According to r2SCAN meta-GGA, Al$_9$Hf$_2$Rh$_3$ (space group No. 15) has a maximum ρλ over the transport axes of 133 ×10⁻¹⁶ Ω m².
According to r2SCAN meta-GGA, Ga$_3$Ni$_2$RhTi$_3$ (space group No. 189) has a 4s orbital population per Ga atom (occupied states) of 1.2, an occupied Ga 4s band center relative to the Fermi level of -7.25 eV, a 4p orbital population per Ga atom (occupied states) of 2.5 and an occupied Ga 4p band center relative to the Fermi level of -3.24 eV.
At the r²SCAN+U level, CuU3O10 (space group P-1) shows a magnetic moment of 0.00 μ_B/atom.
According to r2SCAN meta-GGA, recoil-free γ-ray resonance absorption by ruthenium-99 in FeIr$_3$Ru$_4$ (space group No. 31) has an average isomer shift relative to Ru metal of -0.07 mm/s.
According to r²SCAN+rVV10, As$_2$I$_3$SbSr$_6$ (space group No. 12) has a formation enthalpy of -1.66 eV atom⁻¹.
At the r2SCAN meta-GGA level, GaNi$_6$Rh (space group No. 12) shows a magnetic polarization J of 0.53 T and a spin polarization ratio at the Fermi level of -62 %.
According to r²SCAN+rVV10, Br$_6$Cu$_2$Sb (space group No. 12) has an atomic volume of 29.1 A^3/atom.
According to r2SCAN meta-GGA, Sc2CoAl8 (space group P4/mmm) has an optical reflectivity R at 450 nm of 56 %, an optical reflectivity R at 550 nm of 57 %, an optical reflectivity R at 633 nm of 55 % and an optical reflectivity R at 650 nm of 54 %.
According to r2SCAN meta-GGA, Al$_4$Au$_3$GeLa$_2$ (space group No. 115) has a L* (CIELAB colour) of 78, a redness (a*) of -2, a CIELAB yellow-blue coordinate b* of 0.00 and a C*$_{ab}$ of 2.
At the r²SCAN+rVV10 level, Bi$_2$Sc$_6$SnTe$_3$ (space group No. 12) shows a Te-5p N(E$_F$) per eV per Te atom of 0.055.
At the r²SCAN shifted to the HSE06 gap level, Ac$_2$ClH$_2$P (space group No. 164) shows a n$_{⊥c}$ (λ = 589 nm) of 2.83 and an index of refraction for c-polarized light (589 nm) of 2.72.
At the r2SCAN meta-GGA level, BiSc$_5$Si$_2$ (space group No. 140) shows an atomic volume of 21.3 A^3/atom.